{"compound": "ordered GeS0.25Te0.75", "space_group": "Cm, No. 8", "system": "neutral tellurium vacancy defect (site 1 of 4), 32-atom cell, from the pure elements", "method": "r²SCAN", "E_form [eV]": 1.68}
{"compound": "Zn2Cd3MgO6", "space_group": "Cm, No. 8", "system": "neutral hydrogen interstitial, 24-atom cell, from the pure elements", "method": "HSE", "remark": "doubtful: it includes the strain energy of another functional's geometry", "E_form [eV]": 0.50}
{"compound": "Sn7Nb10", "space_group": "P-31m, No. 162", "system": "neutral oxygen interstitial, 34-atom cell, Sn-rich", "method": "r²SCAN", "E_form [eV]": -2.29}
{"compound": "TaHf2Ge6", "space_group": "C222, No. 21", "system": "neutral germanium vacancy defect (next to 5 Ge, 4 Hf and 1 Ta), 36-atom cell, from the pure elements", "method": "MACE-MPA-0 (machine-learned potential)", "E_form [eV]": 1.45}